[HLE17] Al2ZnZr (space group Cmmm): density of states within about 0.4 eV of the Fermi level = 0.268 states/eV per atom
[r²SCAN] Ru2ZrSb (space group P4/mmm): density = 10.24 g/cm³, mean distance to the nearest neighbour = 2.807 Å, lattice constant a = 4.375 Å, lattice constant c = 3.517 Å, mean distance from the Zr site to its 14 nearest neighbours = 2.990 Å